Relaxed structures from a DFT study of ZrCp(NMe2)3 adsorbed on β-Si3N4(0001) with 6.0 F and 6.0 NH per nm²

They can include metastable forms and reference structures, such as a clean host or a free molecule. Learned potentials proposed many of the starting structures, and made any amorphous part.

A slab (C11F9H50N63Si45Zr), relaxed in r2SCAN+rVV10 with the first 60 atoms held:
179
Lattice="13.1581 0 0 -6.5791 11.3953 0 0 0 32" pbc="T T F"
H 10.907 0.976 5
H 6.859 1.361 5
H 1.971 1.461 5
H 4.328 4.775 5
H 0.28 5.159 5
H 8.55 5.26 5
H -2.251 8.573 5
H 6.859 8.957 5
H 1.971 9.058 5
H 4.546 1.866 5.36
H -0.657 2.727 5.36
H 9.268 3.005 5.359
H -2.033 5.664 5.36
H 5.922 6.525 5.36
H 2.689 6.803 5.359
H 4.546 9.463 5.36
H -0.657 10.323 5.36
H -3.89 10.602 5.359
N 8.772 0 6.197
Si 10.487 0.212 6.197
Si 7.731 1.379 6.197
Si 1.52 2.207 6.197
N -0.203 2.392 6.197
N 4.609 2.426 6.197
N 8.752 2.779 6.197
N 2.193 3.798 6.197
Si 3.908 4.011 6.197
Si 1.152 5.177 6.197
Si 8.099 6.006 6.197
N -1.97 6.225 6.197
N 6.376 6.191 6.197
N 2.173 6.577 6.197
N -4.386 7.597 6.197
Si -2.672 7.809 6.197
Si 7.731 8.975 6.197
Si 1.52 9.804 6.197
N -0.203 9.989 6.197
N 4.609 10.023 6.197
N -4.406 10.375 6.197
N 4.386 0 7.649
N 10.985 1.02 7.649
N 1.97 1.372 7.649
N 6.782 1.406 7.649
Si 5.059 1.591 7.649
Si -1.152 2.42 7.649
Si 9.251 3.586 7.649
N -2.193 3.799 7.649
N 4.406 4.818 7.649
N 0.203 5.205 7.649
N 8.549 5.171 7.649
Si -1.52 5.389 7.649
Si 5.427 6.218 7.649
Si 2.672 7.384 7.649
N 4.386 7.597 7.649
N -2.173 8.617 7.649
N 1.97 8.969 7.649
N 6.782 9.003 7.649
Si 5.059 9.188 7.649
Si -1.152 10.017 7.649
Si -3.908 11.183 7.649
N 8.773 0 9.103
Si 10.489 0.201 9.093
Si 7.739 1.385 9.092
Si 1.509 2.211 9.093
N -0.219 2.386 9.105
N 4.621 2.416 9.104
N 8.755 2.794 9.104
N 2.192 3.799 9.103
Si 3.908 4 9.089
Si 1.159 5.184 9.093
Si 8.088 6.01 9.091
N -1.959 6.214 9.105
N 6.361 6.186 9.104
N 2.176 6.593 9.104
N -4.386 7.598 9.105
Si -2.669 7.8 9.093
Si 7.738 8.983 9.093
Si 1.51 9.807 9.093
N -0.218 9.983 9.104
N 4.622 10.012 9.105
N -4.403 10.392 9.105
N 10.951 1.025 10.539
N 1.996 1.401 10.537
N 6.793 1.371 10.534
N 4.369 4.83 10.527
N 0.212 5.168 10.536
N 8.571 5.196 10.534
N -2.209 8.627 10.537
N 1.994 8.995 10.537
N 6.794 8.971 10.538
Si 5.078 1.592 10.572
Si -1.163 2.405 10.572
Si 9.241 3.599 10.573
Si -1.504 5.386 10.571
Si 5.417 6.205 10.57
Si 2.664 7.4 10.572
Si 5.076 9.186 10.573
Si -1.163 10.005 10.57
Si -3.912 11.201 10.57
N 4.387 0.003 10.671
N 10.963 3.797 10.676
N 4.387 7.596 10.675
N -0.141 2.351 11.947
N 4.619 2.509 11.946
N 8.68 2.743 11.948
N 6.44 6.152 11.949
N -1.968 6.299 11.945
N 2.103 6.544 11.945
N -0.143 9.951 11.944
N -4.465 10.344 11.945
Si 10.464 0.226 11.984
Si 7.724 1.345 11.981
Si 1.546 2.218 11.983
Si 3.882 4.033 11.969
Si 1.145 5.151 11.982
Si 8.129 6.02 11.975
Si -2.692 7.829 11.983
Si 7.73 8.954 11.98
Si 1.543 9.813 11.982
N 4.61 10.092 11.95
N 2.192 3.799 12.133
N -4.386 7.6 12.137
N 2.193 11.392 12.133
H 4.686 2.006 12.823
H -0.608 2.586 12.814
H 9.132 3.014 12.813
H -1.938 5.777 12.812
H 5.978 6.46 12.799
H 2.549 6.823 12.813
H 4.605 9.554 12.809
H -0.606 10.203 12.809
H -4.025 10.629 12.811
F 6.756 1.307 13.245
F 4.341 4.896 13.225
F 8.642 5.19 13.24
F 10.922 1.074 13.255
F 2.045 1.403 13.259
F 0.184 5.122 13.254
F -2.234 8.667 13.259
F 6.774 8.939 13.255
F 2.032 8.994 13.257
H 4.272 7.411 14.046
H 6.499 4.159 14.269
H 2.591 5.642 14.888
H 7.451 6.551 15.011
C 4.414 7.652 15.121
H 4.141 3.302 15.228
H 5.424 8.049 15.238
C 6.322 3.774 15.262
H 3.703 8.462 15.348
H 8.013 8.102 15.634
C 5.081 3.302 15.761
C 2.85 6.021 15.892
H 8.978 6.634 15.899
C 7.949 7.028 15.862
N 4.209 6.507 15.967
H 2.125 6.811 16.14
H 8.329 3.91 16.217
C 7.288 3.63 16.285
H 2.69 5.198 16.596
Zr 5.65 5.452 17.037
C 5.28 2.884 17.092
N 7.22 6.783 17.086
C 6.642 3.093 17.421
H 4.519 2.492 17.751
H 7.94 8.485 18.106
C 7.865 7.394 18.226
H 7.108 2.885 18.373
H 8.89 7.014 18.365
H 4.533 7.442 18.552
N 4.963 5.416 18.977
H 7.304 7.189 19.138
C 4.412 6.71 19.357
H 3.338 6.644 19.585
H 5.236 3.501 19.785
C 4.806 4.465 20.05
H 4.916 7.111 20.248
H 3.745 4.31 20.302
H 5.303 4.814 20.967

A slab (C11F9H50N63Si45Zr), relaxed in r2SCAN+rVV10 with the first 60 atoms held:
179
Lattice="13.1581 0 0 -6.5791 11.3953 0 0 0 32" pbc="T T F"
H 10.907 0.976 5
H 6.859 1.361 5
H 1.971 1.461 5
H 4.328 4.775 5
H 0.28 5.159 5
H 8.55 5.26 5
H -2.251 8.573 5
H 6.859 8.957 5
H 1.971 9.058 5
H 4.546 1.866 5.36
H -0.657 2.727 5.36
H 9.268 3.005 5.359
H -2.033 5.664 5.36
H 5.922 6.525 5.36
H 2.689 6.803 5.359
H 4.546 9.463 5.36
H -0.657 10.323 5.36
H -3.89 10.602 5.359
N 8.772 0 6.197
Si 10.487 0.212 6.197
Si 7.731 1.379 6.197
Si 1.52 2.207 6.197
N -0.203 2.392 6.197
N 4.609 2.426 6.197
N 8.752 2.779 6.197
N 2.193 3.798 6.197
Si 3.908 4.011 6.197
Si 1.152 5.177 6.197
Si 8.099 6.006 6.197
N -1.97 6.225 6.197
N 6.376 6.191 6.197
N 2.173 6.577 6.197
N -4.386 7.597 6.197
Si -2.672 7.809 6.197
Si 7.731 8.975 6.197
Si 1.52 9.804 6.197
N -0.203 9.989 6.197
N 4.609 10.023 6.197
N -4.406 10.375 6.197
N 4.386 0 7.649
N 10.985 1.02 7.649
N 1.97 1.372 7.649
N 6.782 1.406 7.649
Si 5.059 1.591 7.649
Si -1.152 2.42 7.649
Si 9.251 3.586 7.649
N -2.193 3.799 7.649
N 4.406 4.818 7.649
N 0.203 5.205 7.649
N 8.549 5.171 7.649
Si -1.52 5.389 7.649
Si 5.427 6.218 7.649
Si 2.672 7.384 7.649
N 4.386 7.597 7.649
N -2.173 8.617 7.649
N 1.97 8.969 7.649
N 6.782 9.003 7.649
Si 5.059 9.188 7.649
Si -1.152 10.017 7.649
Si -3.908 11.183 7.649
N 8.772 0.001 9.105
Si 10.489 0.203 9.094
Si 7.74 1.387 9.094
Si 1.508 2.209 9.094
N -0.219 2.386 9.106
N 4.623 2.416 9.105
N 8.756 2.795 9.103
N 2.194 3.797 9.103
Si 3.91 3.999 9.092
Si 1.161 5.182 9.089
Si 8.089 6.008 9.092
N -1.958 6.216 9.104
N 6.361 6.182 9.104
N 2.175 6.591 9.102
N -4.387 7.596 9.102
Si -2.671 7.801 9.091
Si 7.739 8.982 9.092
Si 1.51 9.809 9.093
N -0.218 9.986 9.104
N 4.62 10.012 9.103
N -4.404 10.392 9.105
N 10.953 1.023 10.54
N 1.994 1.399 10.54
N 6.798 1.379 10.541
N 4.371 4.823 10.537
N 0.216 5.165 10.533
N 8.573 5.194 10.537
N -2.217 8.636 10.532
N 1.992 8.993 10.536
N 6.792 8.966 10.534
Si 5.08 1.591 10.573
Si -1.161 2.404 10.577
Si 9.248 3.6 10.572
Si -1.5 5.387 10.568
Si 5.415 6.202 10.568
Si 2.664 7.4 10.567
Si 5.076 9.179 10.566
Si -1.163 10.006 10.569
Si -3.914 11.2 10.572
N 4.387 0.004 10.675
N -2.191 3.799 10.671
N 4.384 7.592 10.665
N 4.616 2.5 11.949
N 8.71 2.736 11.949
N 6.434 6.155 11.943
N -1.952 6.315 11.936
N 2.111 6.539 11.942
N -0.143 9.948 11.945
N 4.607 10.08 11.941
N -4.473 10.341 11.945
Si 10.47 0.216 11.983
Si 7.737 1.351 11.985
Si 1.539 2.215 11.986
N -0.145 2.354 11.955
Si 3.887 4.026 11.983
Si 1.154 5.144 11.971
Si 8.12 6.016 11.979
Si -2.696 7.834 11.976
Si 7.725 8.947 11.979
Si 1.545 9.812 11.983
N 2.195 3.794 12.137
N -4.386 7.596 12.125
N 2.196 11.39 12.136
H 4.637 1.973 12.813
H -0.62 2.56 12.83
H 9.244 2.935 12.79
H -1.803 5.847 12.82
H 5.969 6.393 12.81
H 2.552 6.822 12.808
H 4.65 9.564 12.811
H -0.608 10.199 12.809
H -4.046 10.633 12.816
F 0.192 5.132 13.244
F 10.949 1.03 13.259
F 6.776 1.33 13.258
F 2.046 1.397 13.259
F 4.345 4.869 13.258
F 8.596 5.204 13.262
F -2.236 8.663 13.259
F 6.771 8.921 13.256
F 2.035 8.988 13.257
H -2.377 4.397 13.895
C 10.82 3.723 14.736
H 8.669 3.195 14.999
H -1.221 6.47 15.012
H 8.55 7.389 15.057
C 9.696 3.08 15.314
H -0.177 3.672 15.273
C -1.186 3.333 15.455
H 7.185 5.338 15.467
H 0.427 6.464 15.656
C -0.611 6.763 15.871
H -0.634 7.862 15.919
C 8.884 7.326 16.105
H -3.271 7.751 16.169
C 10.157 2.291 16.388
C 11.56 2.451 16.479
C 7.554 5.382 16.504
N 8.878 5.961 16.587
H 8.208 7.96 16.698
H 7.542 4.364 16.905
H 9.547 1.681 17.038
Zr -2.648 4.801 17.053
H 6.828 5.967 17.088
N -1.115 6.171 17.09
H -0.951 1.968 17.195
H 0.736 6.247 18.119
C -0.315 6.556 18.233
H -0.315 7.648 18.368
N 10.231 4.328 19.037
H -0.71 6.107 19.145
H -1.061 3.365 19.158
H 8.348 5.209 19.299
C -1.972 3.504 19.746
C 9.05 4.57 19.836
H 10.783 2.506 19.984
H 8.534 3.633 20.1
H -1.675 3.971 20.697
H 9.306 5.072 20.781
